DFT results

methylated amorphous SiO2 (a model of SiOCH), with 2.8 Si-CH3 and 1.4 OH per nm², carrying the product of O-H* + Ru(PhEt)(Et-chd) → O-Ru(PhEt)(Et-chd·H)*, reaction Ru(PhEt)(Et-chd·H)* + H2 → RuH(PhEt)(Et-chd·H)* + H* (with that H on an atom that held the fragment), 1.45 nm² cell by r2SCAN+rVV10 (remark: a product has no bond to the surface, and might desorb; one patch of a glass that a learned potential made; other bonds change too; the slab may have a lower form) -> length of the new H-O bond in the product 0.98 Å, length of the new Ru-H bond in the product 1.59 Å